tetragonal Sc2GaAlN4 [P4mm]
functional: HLE17
calculated band-gap energy: 0.8 eV

monoclinic InGaTeS [Pm], Pm ordering, 0% unlike pairs
functional: M06-2X
calculated band-gap energy: 3.4 eV

monoclinic iron(II) pyrophosphate (Fe2P2O7) [C2/m], +1% strain along the [010] axis, no transverse cell relaxation
functional: evGW0@r2SCAN
remark: doubtful: this method may have relaxed the cell to another structure than the given one
calculated band-gap energy: 2.9 eV

tetragonal CoNiAgAl3 [P4mm]
functional: DFT-PBEsol
calculated band-gap energy: 0.0 eV

monoclinic H4CrO2Cl2 [C2/m], ferromagnetic alignment
functional: DFT-HSE06
calculated band-gap energy: 3.5 eV

LaAu2Li2 [I4/mmm]
functional: AM05
calculated band-gap energy: 0.0 eV

A7 antimony, +4.5% [11-20]/[0001] shear strain
functional: optB88-vdW
calculated band-gap energy: 0.0 eV
measured: unstrained Sb (amorphous): band gap = 0.1 eV

DyAuPb [F-43m]
functional: PBEsol+SOC
calculated band-gap energy: 0.0 eV

tetragonal Ru3Co2 [I4/mmm], -2.4% uniaxial deformation along [001]
functional: DFT-PBEsol
calculated band-gap energy: 0.0 eV

AcCd2BiO6 [R3]
functional: HSEsol
calculated band-gap energy: 2.2 eV

cubic Ag2ZnO4 [Fd-3m], lattice fixed to that of Cu2ZnO4
functional: DFT (LDA)
remark: doubtful: a missing or small moment may come from starting with too little spin, or none
calculated band-gap energy: 0.0 eV

monoclinic C20H18 [C2], under 1.5 GPa
functional: DFT (LDA)
calculated band-gap energy: 2.6 eV

monoclinic Co2Ag2Ru3 [Cm]
functional: DFT-HSE06
remark: doubtful: it relaxed to a cell whose proportions differ from the given one's by over 8%
calculated band-gap energy: 0.0 eV

orthorhombic SrCaSn2O6 [Pmn2_1]
functional: DFT-PBEsol
calculated band-gap energy: 2.2 eV

tetragonal lithium metaarsenite (LiAsO2) [P4/nmm]
functional: TPSS
calculated band-gap energy: 1.2 eV

WCo7 [Fm-3m]
functional: BEEF-vdW
calculated band-gap energy: 0.0 eV